| Crystal | Case | Theory | Remark | Thermodynamically stable charge state with E_F at the valence band maximum of amorphous InGaZnO4 [e] | Thermodynamically stable charge state for E_F at the a-InGaZnO4 CBM [e] |
|---|---|---|---|---|---|
| substitutional nitrogen (N_O) near the interface in an amorphous Al2O3-on-InGaZnO4 stack, both layers amorphous | 0.2 Å into the a-InGaZnO4 from interface 1 | DFT-HSE06 | one site in one model; shallow levels aren't counted; includes a wider rearrangement of the stack | 4 | -1 |
| O vacancy with 2 added Cl atoms near the amorphous SiO2/amorphous InGaZnO4 interface | 0.8 Å into the a-InGaZnO4 from interface 1 | HISS | one site in one model; shallow levels aren't counted; includes a wider rearrangement of the stack; its depth differs with its charge | 2 | 0.00 |